DFT results

compound & symmetry & method & density of states within about 0.4 eV of the Fermi energy [states/eV per atom] \\
\hline
Ti3TaC3 & Cmcm, orthorhombic & HSE06 & 0.278 \\
CuZnAs & F-43m & PBEsol & 0.241 \\